amorphous Si3N4 with 4.3 NH2 and 4.3 NH per nm² versus amorphous SiO2 with 4.1 OH per nm², initial uptake of bis(2,4-dimethylpentadienyl)ruthenium with no inhibitor, precursor at 10 Pa
functional: transition-state theory on optB88-vdW//r2SCAN+rVV10 (no better than guessing on published processes)
remark: r2SCAN+rVV10 missed its lab check on sticking probabilities; first steps on ideal surfaces, not a film's selectivity; one patch of a glass that a learned potential made; the slab has a lower form; this approach missed its lab check on selectivity; uptake on SiO2 is rough
difference in log10 uptake rate between Si3N4 and SiO2 (250 °C, first minus second): -3.5
difference in log10 uptake rate between Si3N4 and SiO2 (350 °C, first minus second): -2.5